Computed values

Within r²SCAN, NaCuSe in P4/nmm, #129 is found to have a square root of the per-axis mean-square displacement (MSD) of Na at 298 K of 0.137 Å, a square root of the per-axis mean-square displacement (MSD) of Cu at 298 K of 0.189 Å and a square root of the per-axis mean-square displacement (MSD) of Se at 298 K of 0.119 Å. barium metatantalate in P-31m, #162 was studied in r²SCAN, where its vibrational free energy at 50 K equals 64 meV per atom, its vibrational free energy at 100 K equals 61 meV per atom, its vibrational free energy at 200 K equals 48 meV per atom, its vibrational free energy at 298 K equals 28 meV per atom, its vibrational free energy at 600 K equals -70 meV per atom and its vibrational free energy at 1000 K equals -256 meV per atom.